First-principles data

compound	symmetry	case	theory	remark	result
Heusler ScCu2In	Fm-3m	-	r2SCAN	not checked against measurements	Sc s contribution to the projected density of states at the Fermi level 1 %; Sc d-orbital share of the PDOS at EF 53 %; Cu s contribution to the projected density of states at the Fermi level 5 %; percentage Cu p character of the projected density of states at the Fermi level 7 %; Cu d-orbital share of the PDOS at EF 13 %; In s contribution to the projected density of states at the Fermi level 1 %
gas-phase dissociation Mo(NCMe)⁺ (rearranged) → Mo + MeCN⁺	-	NCMe: acetonitrile	ωB97M-V//ωB97X-D3(BJ)	not checked against measurements	dissociation energy at 0 K 7.04 eV
θ-Al2O3	-	defect pair of a substitutional nitrogen impurity at the oxygen site and a substitutional fluorine impurity at the oxygen site, energetically preferred configuration in each charge state	DD-r2SCAN	not checked against measurements	lowest principal value of the elastic dipole tensor for q = -2, EF = E_VBM (positive = expansive) 9.1 eV; intermediate principal component of the defect elastic dipole in charge state -2, Fermi energy at the valence-band maximum, positive for a defect that expands the host 13.6 eV; largest elastic dipole eigenvalue at charge -2, Fermi energy at the valence-band maximum (positive if the lattice expands) 15.6 eV
Ca- and Nb-codoped o-Hf0.5Zr0.5O2 (Pca2₁), Ca at 6.25% and Nb at 12.5% of the cation sublattice	-	no applied stress, one SQS realization with cell contents Hf13Zr13Nb4Ca2O64	HSE06	not checked against measurements	direction-averaged optical permittivity 4.64
Ge	-	defect pair of oxygen in an interstitial position and a nitrogen substitutional, energetically preferred configuration in each charge state	HSE06	-	ΔE^f (q = +1, EF = Ev, hydrostatic, ΔV/V0 = -1.5%) -91 meV; ΔE^f (q = +1, EF = Ev, hydrostatic, ΔV/V0 = +1.5%) 86 meV; E_f(ε) − E_f(0) for charge state q = +1 with EF at the VBM, biaxial strain ε = -2% in the (001) plane, most favorable orientation -95 meV; formation enthalpy change of the defect in charge state +1 with uniaxial loading along [110] to -1% strain, preferred orientation, Fermi energy at the valence-band edge -11 meV; formation enthalpy change of the defect in charge state +1 with uniaxial loading along [110] to +1% strain, preferred orientation, Fermi energy at the valence-band edge 41 meV
gas-phase electron-impact dissociative ionization InCl(OH)2 + e⁻ → Cl⁺ + In(OH)2 + 2e⁻	-	-	B2GP-PLYP-D3(BJ)//ωB97X-D3(BJ)	not checked against measurements	thermochemical threshold Eth(0 K) 16.59 eV
Si	-	defect pair of a native silicon interstitial and an indium substitutional, charge state 0, total spin 1/2, point group approx. Cs	HSE06	probably depends on the cell's size	combined contribution of all indium atoms to the net spin magnetisation 0.03 electrons; combined contribution of all silicon atoms to the net spin magnetisation 0.97 electrons
bare Cu(111) vs. a-SiO2 (4.1 OH/nm²)	-	initial uptake of tetrakis(ethylmethylamido)hafnium after the inhibitor butylphosphonic acid (100 Pa; a layer with a one-molecule gap in each cell wherever it stays), precursor supplied at 10 Pa	transition-state theory on optB88-vdW//r2SCAN+rVV10 (no better than guessing on published processes)	r2SCAN+rVV10 missed its lab check on sticking probabilities; first steps on ideal surfaces, not a film's selectivity; one patch of a glass that a learned potential made; the limits are for a further step that takes 1 s or no time; the slab has a lower form; this approach missed its lab check on selectivity; uptake on Cu(111) is rough; uptake on SiO2 may be too high	lower limit of log10 of the uptake-rate ratio Cu(111)/SiO2 at 150 °C -40.7; lower limit of log10 of the uptake-rate ratio Cu(111)/SiO2 at 250 °C -34.8; lower limit of log10 of the uptake-rate ratio Cu(111)/SiO2 at 350 °C -30.7; upper limit of log10 of the uptake rate on Cu(111) over that on SiO2 at 150 °C -18.4; upper limit of log10 of the uptake rate on Cu(111) over that on SiO2 at 250 °C -16.7; upper limit of log10 of the uptake rate on Cu(111) over that on SiO2 at 350 °C -15.5
free-standing GeO2(001) (α-PbO2-type parent phase, Pbcn, No. 60, thickness of 3 cation layers)	-	bare slab, Miller indices for a 4.3 × 5.3 × 4.8 Å cell	r2SCAN+rVV10	not checked against measurements; it may have no barrier to the lower form; only metastable	effective coordination number (ECoN) of cation layer 1, counted from the surface (average of the two surfaces) 4.0; effective coordination number (ECoN) of cation layer 2, counted from the surface (average of the two surfaces) 6.0
the second intermediate in the aqueous cleavage of the Zr-O bond of Zr(OH)3-OSi(OH)3 (a cluster model of a silicate of Zr) by HCl	-	3 further explicit waters, etchant at 1 mol/L, its parts already together, a path on which the metal first binds the new group; at this point: with the bond whole and a new group other than water on the metal	B3LYP-D4/C-PCM	-	Zr–O_LG distance (LG: leaving group) 2.351 angstrom; d(Zr–Cl) of the new bond 2.565 angstrom; angle between the newly bound group and the leaving group at the reaction center 85 deg
interstitial Co in amorphous SiO2	-	charge state q = +2, electron chemical potential at midgap, average over the cells' most stable sites	PBEsol on r2SCAN geometries	not checked against measurements; a learned potential made the glass	solution energy relative to bulk Co 4.89 eV; solution energy relative to an isolated Co atom -0.93 eV
polar orthorhombic (Pca21) Hf0.5Zr0.5O2 with Y on 12.5% of the cation sites and Nb on 12.5% of the cation sites	-	stress-free, one quasi-random Hf12Zr12Y4Nb4O64 cell	LDA	-	one third of the trace of the static dielectric tensor at fixed strain 24.8; static dielectric constant for E ∥ a (long axis), clamped cell 21.8; εb at fixed strain (static) 27.3; ε33^S (static, polar axis c) 25.3
[Ti(C7H5O2)(OH)3(H2O)2](aq)	-	distorted octahedral, singlet, ligand bound by 1 carboxyl O; ligand, in any protonation state: benzoate	B3LYP-D4/C-PCM with no outer waters	-	O–H bond length for the most positively charged H 0.971 angstrom; vibrational ZPE 504.5 kJ/mol; coordination number of Ti 6
Mo (110), bare	-	reaction [C2H5O]* + Mo(NtBu)2(NMe2)2 → NMe2* + [C2H5O]Mo(NtBu)2(NMe2) (Mo(NtBu)2(NMe2)2 = bis(tert-butylimido)bis(dimethylamido)molybdenum) at a full inhibitor layer of ethanol (bound by EtOH → C2H5O* + ½ H2; 5.9 per nm²), less one molecule per cell,, 1.54 nm² periodic slab model	r2SCAN+rVV10	an unconfirmed saddle; the reference layer relaxed to a lower form	transition-state Mo-O distance of the reacting pairs, shorter of the two 2.03 angstrom; TS Mo···O distance, longer reacting contact 2.90 angstrom; transition-state Mo-N distance of the reacting pairs, shorter of the two 2.24 angstrom; TS Mo···N distance, longer reacting contact 2.88 angstrom
fluorinated bixbyite In2O3(111), with 3.4 bridging F per nm², after adsorbing 4.5 HF per nm²	-	reaction HF(g) → HF(surface, split or whole), 1.78 nm² cell	RPBE//r2SCAN+rVV10	not checked against measurements; a rebuilt layer, which a real surface needn't reach	mean energy of reaction for building up this coverage from zero -0.64 eV; mean ΔE_rxn from 3.4 nm⁻² up to this coverage -0.65 eV
polar orthorhombic (Pca21) HfO2 with La on 12.5% of the cation sites and compensating vacancies on 3.12% of the O sites	-	(111) film at 0% biaxial strain, one quasi-random Hf28La4O62 cell, single domain, axis 1 the long one and 3 along the polarization as counted from fluorite	r2SCAN+rVV10	-	clamped-ion contribution to the piezoelectric constant e33 0.43 C/m2; internal-strain contribution to the piezoelectric constant e33 -0.74 C/m2; clamped-ion C33 428 GPa
gas-phase ion-pair formation e⁻ + GaMe2(AsH3) → GaMe(AsH3)⁺ + CH3⁻ + e⁻	-	-	B2GP-PLYP-D3(BJ)//ωB97X-D3(BJ)	not checked against measurements	thermochemical threshold Eth(0 K) 8.51 eV
gas-phase dissociative ionization e⁻ + TiCp2Me2 → TiCp2Me + CH3⁺ + 2 e⁻	-	-	r2SCAN-D4//ωB97X-D3(BJ)	not checked against measurements	thermochemical threshold Eth(0 K) 11.83 eV
gaseous ClF2⁻	-	singlet, anion of: chlorine difluoride	ωB97X-D3(BJ)	-	harmonic vibrational frequency of mode 1 of 4 (ascending order) 295 cm⁻¹; harmonic vibrational frequency of mode 2 of 4 (ascending order) 295 cm⁻¹; harmonic vibrational frequency of mode 3 of 4 (ascending order) 451 cm⁻¹; harmonic vibrational frequency of mode 4 of 4 (ascending order) 466 cm⁻¹
an extra Al atom in amorphous MgSiO3	-	charge +3, mean over cells' lowest sites	r2SCAN	a learned potential made the glass	net Bader charge of Al 2.59 e; total magnetic moment 0 μ_B
one Mo adatom on the Cu(111) surface biaxially compressed by 3%	-	-	r2SCAN+rVV10	not checked against measurements	hopping barrier along the easiest diffusion direction 0.010 eV
a bilayer of α-In2Se3 (fourfold side down) on α-In2Se3 (fourfold side up) in AcBbA BcCaB stacking	-	at -1% biaxial strain, sites lettered from the bottom, anions in capitals	rev-vdW-DF2 with spin-orbit coupling	not checked against measurements; a layer's own planes slip at some shifts, so it may keep its form only by symmetry	⟨φ⟩_top − ⟨φ⟩_bottom (layer averages of the electrostatic potential at the atoms) -14.5 mV
amorphous In-Ga oxide (In:Ga = 3:1)	-	In atom (bonded to 5 O; 2.62 Å from the defect) at interstitial H (charge -1; as a hydroxyl; nearest metals In at 2.6 Å, In at 2.6 Å, In at 2.6 Å, In at 2.8 Å and In at 3.1 Å)	HSE06 on r2SCAN geometries	such values missed their lab check, which had only other elements; a learned potential made the glass; it may ionize in a larger cell; metals trap two of the electrons, and in HSE06 such forms are almost never as stable as charge +1; includes a lasting rearrangement of the glass; the sign means little, as η is near 1	nuclear quadrupole interaction constant C_Q(¹¹⁵In) 108 MHz
quartz (SiO2)	P3_221, no. 154	defect pair of a substitutional germanium impurity at the silicon site and a substitutional carbon impurity at the silicon site, charge +1, spin 1/2, about C1 symmetry, nucleus: Ge with 4 O at 1.71 to 1.82 Å, part of the defect, 4.14 Å from the atom with the most spin	HSE06	the isotropic part lacks core polarization	smallest-magnitude principal value of the ⁷³Ge hyperfine tensor 0.02 MHz; ⁷³Ge principal hyperfine coupling constant of intermediate magnitude 0.12 MHz; ⁷³Ge principal hyperfine coupling constant (largest in magnitude) 0.12 MHz
fluorine at the (10-12)[1-210] symmetric tilt grain boundary in hcp ruthenium	-	solute coverage of one atom per 0.69 nm²	r2SCAN	only its sign was checked against measurements	Rice-Wang change in cleavage work per impurity atom (negative when embrittling), impurity at its minimum-energy site on either cleaved surface -4.40 eV; W_sep(segregated) − W_sep(clean), solute at the lowest-energy site on either fracture surface -1.03 J/m2
SnF4(001)	-	reaction Sn* + 4 F* + Hhfac(g) → Sn vacancy + SnF3(hfac)(g) + HF(g) at a top Sn atom (originally bonded to 6 F), 1.65 nm² cell	rev-vdW-DF2//r2SCAN+rVV10	r2SCAN+rVV10 missed its lab check on which materials etch	net reaction energy per atom removed 3.19 eV
aqueous conversion of [Ge(C3H4O3)(OH)2(H2O)] (trigonal bipyramidal, singlet, ligand bound by 1 alcohol O and 1 carboxyl O) to [Ge(C3H4O3)(OH)2] (tetrahedral, singlet, ligand bound by 1 alcohol O and 1 carboxyl O)	-	balanced by liquid water; ligand, in any protonation state: L-lactate	LC-ωPBE-D3(BJ)/SMD//B3LYP-D4 with no outer waters	not checked against measurements	ΔG° at 25 °C 6.6 kJ/mol
CH3C(CH2)NC(CH3)NC(CH2)CH2_ad → CH2C(CH2)NC(CH3)NC(CH2)CH2_ad + H_ad on δ-Ni2Si (100) (Ni-terminated, axes b < a < c)	-	-	harmonic transition-state theory on optB88-vdW//rev-vdW-DF2	the same calculation in rev-vdW-DF2 missed its lab check on barriers	log10 of the rate constant of the forward reaction in s⁻¹ at 200 °C 5.2; log10 of the rate constant of the forward reaction in s⁻¹ at 300 °C 6.5; log10 of the rate constant of the forward reaction in s⁻¹ at 400 °C 7.4; log10 kb (s⁻¹ per site, unit coverages) at 300 °C 8.6
electron-induced breakup of a free VH4 molecule into structurally rearranged VH3⁺, a neutral hydrogen atom and 2 outgoing electrons	-	-	ωB97M-V//ωB97X-D3(BJ)	not checked against measurements	thermochemical threshold Eth(0 K) 8.49 eV
bare (111)-oriented gold surface	-	ordered monolayer of the carboxylic acid C5H10O2 (R-COOH → RCOO* + ½ H2, R = butyl), Γ = 5.49 molecules nm⁻², 2/cell	rev-vdW-DF2	this kind of calculation missed its lab check; such changes were mostly too negative; without the herringbone reconstruction	ΔΦ -1.03 eV
Ir(111) with adsorbed CH3C(CH2)OH	-	-	RPBE//rev-vdW-DF2	the same calculation in rev-vdW-DF2 missed its lab check	ΔE_ads (negative for stable adsorption) -0.30 eV; formation energy taking CH4(g), H2O(g) and H2(g) as reference states 3.42 eV
Si2N2O	-	O recoil, sinoite phase, lattice parameters c < b < a, knock-on atom bound to 2 Si, supercell of 200 atoms at 0 K, launched with 20.6 eV roughly 3° off the stretching direction of one of its bonds, 29° from head-on toward a bonded neighbour, 99° from the c axis, N atom 2.7 Å ahead and 0.5 Å off the launch line, single run	r2SCAN molecular dynamics	-	displacement of the primary knock-on atom from its lattice site at 2.85 fs 0.43 angstrom; displacement of the primary knock-on atom from its lattice site at 4.31 fs 0.60 angstrom; displacement of the primary knock-on atom from its lattice site at 5.92 fs 0.74 angstrom; displacement of the primary knock-on atom from its lattice site at 9.08 fs 0.94 angstrom; displacement of the primary knock-on atom from its lattice site at 12.65 fs 1.16 angstrom; displacement of the primary knock-on atom from its lattice site at 19.11 fs 1.51 angstrom